* P-AlCTi$_{3}$, species: O2: DFT-r2SCAN energy release (−ΔE) on reactive uptake of O$_{2}$ 11.61 eV per molecule, first-step O$_{2}$ uptake by mass 2.5 %
* B$_{3}$Pd$_{7}$ [P6$_{3}$mc, #186], species: O2: DFT-r2SCAN energy release (−ΔE) on reactive uptake of O$_{2}$ 7.99 eV per molecule, first-step O$_{2}$ uptake by mass 2.1 %
* Au$_{4}$Pd$_{4}$Sc [I4/mmm, #139], species: O2: DFT-r2SCAN energy release (−ΔE) on reactive uptake of O$_{2}$ 8.69 eV per molecule, first-step O$_{2}$ uptake by mass 0.8 %